DFT results

| formula | space group | system | method | remark | result |
|---|---|---|---|---|---|
| α-molybdenum disilicide | I4/mmm | grain-boundary-free, perfectly rough surfaces (p = 0), orientationally averaged | RPBE + a Boltzmann size-effect model | not checked against measurements; its bulk resistivity comes from a calculation that missed its lab check | thin-film resistivity at 295 K (5 nm thick) 69.8 μΩ cm; thin-film resistivity at 295 K (10 nm thick) 45.6 μΩ cm; thin-film resistivity at 295 K (20 nm thick) 32.1 μΩ cm; thin-film resistivity at 295 K (50 nm thick) 23.3 μΩ cm |
| reaction of HF2⁻(aq) with the low-k SiOCH model cluster Si(CH3)3-CH3 that cleaves the Si–C bond | - | direct mechanism with no adduct intermediate, 3 additional explicit waters, etchant concentration 1 mol/L | PBE0-D3(BJ)/SMD//B3LYP-D4 | this method missed its lab check; B3LYP-D4 and ωB97M-V disagree, so the saddle may be misplaced | Gibbs energy barrier at 25 °C (largest rise from the reactants or any minimum reached first) 184.0 kJ/mol; log10 of the Eyring rate per bond in s⁻¹ (25 °C, 1 mol/L of etchant) -19.4 |
| interstitial H near the pseudomorphic Al0.25Ga0.75N/GaN(0001) interface | - | GaN side of interface 1 ((0001) Ga face, adjoining Al0.25Ga0.75N), distance 5.3 Å, bonded neighbors 1 N for charge +1 and 3 Ga for charge -1 | HISS | one site in one model; shallow levels aren't counted | stable charge with the Fermi level at the VBM of GaN 1 e; stable charge with the Fermi level at the CBM of GaN -1 e |
| the reaction Sc(CH3)Cp2* + H* → ScCp2* + CH4* on Al/Sc-terminated Al3Sc(111) | - | - | harmonic transition-state theory on optB88-vdW//rev-vdW-DF2 | the same calculation in rev-vdW-DF2 missed its lab check on barriers; the barrier may be far too high, as the path may not begin at the reactant's lowest pose | log10 of the forward rate constant in s⁻¹ (200 °C, per site at unit coverages) -0.5; log10 of the forward rate constant in s⁻¹ (300 °C, per site at unit coverages) 2.1; log10 of the forward rate constant in s⁻¹ (400 °C, per site at unit coverages) 3.9; log10 of the backward rate constant in s⁻¹ (300 °C, per site at unit coverages) -1.5 |